First-principles data

crystal; space group; system; functional; remark; result
RbBeP; No. 194; -; MACE-MPA-0 (machine-learned potential); -; atomic volume 23 Å³/atom
lead tetroxide (Pb3O4); No. 135; +2% biaxial strain parallel to (100), zero out-of-plane strain; DFT-r2SCAN; doubtful; harmonic mean of the directional hole effective masses 1.262 m_0